SevenNet-0 (machine-learned potential) gives WC-type TaN ((0001) in-plane biaxial strain of +3%) a lowest optical-branch frequency at the BZ center (negative for an imaginary mode) of 415.8 cm^-1.

PET-OMAD-S (machine-learned potential) predicts that CuNa2Cl3 (space group P-3m1) has a lowest optical-branch frequency at the BZ center (negative for an imaginary mode) of -25.59 cm^-1.

PBE+D3(BJ) predicts that HfS2 (space group P-3m1) (at the lattice parameters of HfSe2) has a lowest optical-branch frequency at the BZ center (negative for an imaginary mode) of 142.8 cm^-1.

DFT-PBE predicts that a sheet of C (+1.6% biaxial strain in its plane) has a lowest optical-branch frequency at the BZ center (negative for an imaginary mode) of 870.2 cm^-1.

CHGNet 0.3.0 (machine-learned potential) predicts that Al3ScC3 (space group P6_3/mmc) ([0001] axis strained uniaxially by +0.5%) has a lowest optical-branch frequency at the BZ center (negative for an imaginary mode) of -60.81 cm^-1.

rSCAN gives SiGe (space group Pmma) (-2% biaxial strain in the (010) plane) a lowest optical-branch frequency at the BZ center (negative for an imaginary mode) of 103.8 cm^-1.

DFT-PBEsol gives Al2O3 (space group R3m) a lowest optical-branch frequency at the BZ center (negative for an imaginary mode) of 225.7 cm^-1.

DFT-PBEsol gives CuAu-ordered InAgSe2 ((110) in-plane biaxial strain of +3%) a lowest optical-branch frequency at the BZ center (negative for an imaginary mode) of 33.95 cm^-1.

SevenNet-0 (machine-learned potential) gives SrMg2CO (space group P3m1) a lowest optical-branch frequency at the BZ center (negative for an imaginary mode) of 128.7 cm^-1.

DFT (LDA) gives GaInS2 (space group P4/mmm) a lowest optical-branch frequency at the BZ center (negative for an imaginary mode) of 64.83 cm^-1.

PET-OMAD-S (machine-learned potential) predicts that CdTi2N2 (space group P4mm) has a lowest optical-branch frequency at the BZ center (negative for an imaginary mode) of 35.07 cm^-1.

DFT-PBEsol gives In3GaPSb3 (space group Pmm2) (+2.25% biaxial strain in the (001) plane, other dimensions held) a lowest optical-branch frequency at the BZ center (negative for an imaginary mode) of 37.99 cm^-1.

non-SCC DFTB (tight binding) gives alpha-quartz SiO2 (space group P3_121) a lowest optical-branch frequency at the BZ center (negative for an imaginary mode) of 110.6 cm^-1.

revPBE+D3(BJ) gives Ag2Ba2CTe (space group P-6m2) a lowest optical-branch frequency at the BZ center (negative for an imaginary mode) of -44.43 cm^-1.

PBE+D3(BJ) gives Al2SeS (space group P-6m2) (on the lattice of Ga2SeS) a lowest optical-branch frequency at the BZ center (negative for an imaginary mode) of 30.89 cm^-1, a mean high-frequency relative permittivity of 6.519, a static refractive index n(0) averaged over directions of 2.553 and a Δn (n_e − n_o) of -0.254.

DFT-PBE predicts that ScLiF4 (space group R-3m) has a lowest optical-branch frequency at the BZ center (negative for an imaginary mode) of -154.7 cm^-1, a mean high-frequency relative permittivity of 2.478, a static refractive index n(0) averaged over directions of 1.574 and a Δn (n_e − n_o) of 0.028.